DFT results

At the HSE06 + SOC level, Pd₃NiZrHf₂As₄ (Pm, no. 6) shows a σ/τ at zero doping and T = 300 K of 25 ×10¹⁸ per Ω m s, a σ/τ at zero doping and T = 600 K of 26 ×10¹⁸ per Ω m s and a σ/τ at zero doping and T = 900 K of 28 ×10¹⁸ per Ω m s.